First-principles data

Q: What does r²SCAN + Boltzmann transport with a constant mean free path give for AgIn3Zr5 [P63/mcm] (r2SCAN structure) (remark: this method missed its lab check; a component's sign depends on the scattering that is assumed; the bands' parts of the mean Hall coefficient nearly cancel, so unequal scattering could change even its sign; so anisotropic that a polycrystal's value can lie far from the mean)?
A: The ordinary RH (B ∥ a, B → 0, 295 K) is 0.780 ×10⁻¹⁰ m³/C, the 295 K low-field ordinary Hall coefficient (B along c, electrons negative, holes positive) is 5.55 ×10⁻¹⁰ m³/C and the orientationally averaged weak-field ordinary Hall coefficient at 295 K is 2.37 ×10⁻¹⁰ m³/C.